formula  space group  system  method  remark  result
RhPd8(110) surface  I4/mmm  11.6 Å thin film  PBEsol  -  work function Φ 5.21 eV
Co4PdSe8  I-4m2  neutral Se-on-Co antisite defect, supercell of 26 atoms  r2SCAN+rVV10  -  DOS within ~0.4 eV of EF 0.503 states/eV per atom
MoAl(100) surface  P4/nmm  4.8 Å thin film  vdW-DF-cx  -  DOS within ~0.2 eV of EF 0.851 states/eV per atom
SrCuO2  Cmcm  substitutional Rb impurity at the Sr site, 1-in-8 replacement  HSE06  -  DOS within ~0.4 eV of EF 0.115 states/eV per atom
Zn7S4Te3  R3m  neutral S vacancy (site 2 of 4), supercell of 42 atoms  HSE06  -  computed maximum gap around the Fermi energy 0.917 eV; computed energy separation between the highest filled and lowest empty states 0.917 eV
In2Ga3Al3N8  R3m  As substituting for N (site 1 of 8), 12.5% As  BLYP  -  computed energy separation between the highest filled and lowest empty states 0.000 eV
MnNi14As  P4/mmm  neutral Ni vacancy (site 3 of 5), 32-atom supercell, referenced to the pure elements  r2SCAN+rVV10  doubtful: it includes the strain energy of another functional's geometry  formation enthalpy 1.83 eV
Ta2O5  Pmmn  substitutional Pt impurity at the Ta site, 12.5% Pt substitution  HLE17  -  total spin magnetic moment of the cell 1 Bohr magnetons; maximum spin magnetic moment on a single atom 0.294 Bohr magnetons
Ru3RhAl4  P4/mmm  substitutional Zn impurity at the Al site (next to 4 Rh and 4 Ru), 1-in-16 replacement  PBEsol  -  substitution energy E_sub 1.55 eV
Ba2Au4Ga3Sb  P-4m2  Ge substituting for Sb, 1 in 4  r2SCAN  -  length of lattice vector a 4.773 Å; cell parameter along the c axis 10.37 Å; average distance from the dopant site to its 4 nearest neighbors 2.654 Å; relative change in mean atomic volume -1.104 %
Ag2SnTiS4(010) surface  Pmn21  13.1 Å thin film  r2SCAN  -  ionization potential (IP) 5.74 eV
AgCl  R3m  (11-20) surface, 8.4 Å film  r2SCAN  -  surface energy γ 0.11 J m⁻²